DFT results

We ran HSE06 on magnesium cadmium telluride (MgCd$_2$Te$_3$) (space group Imm2, #44) and found that its computed least direct gap is 2.13 eV.